Simulation summary

r²SCAN with a full core hole run on amorphous InGaZnO4 (cooled at 3 K/ps), O atom (neighbours Ga at 1.77 Å (which has 4 O), Zn at 1.94 Å (4 O), In at 2.15 Å (5 O); 1.8 Å from the defect) at an O vacancy (charge +2; the missing O was bonded to 1 In, 1 Ga and 1 Zn; nearest metals Ga at 2.2 Å, In at 2.3 Å, Zn at 2.3 Å, Zn at 2.7 Å and Zn at 3.2 Å), 1 eV broadening, energy scale calibrated to ZnO's measured peak (remark: not checked against measurements; a learned potential made the glass) finished: peak absorption cross section at the oxygen K edge (1st peak out of 4) = 1.06 Mb, O K-edge XAS intensity at the top of peak 2 of 4 (as a cross section) = 0.65 Mb, σ_abs at the 3rd of 4 O K-edge peaks = 0.61 Mb, σ_abs at the 4th of 4 O K-edge maxima = 0.47 Mb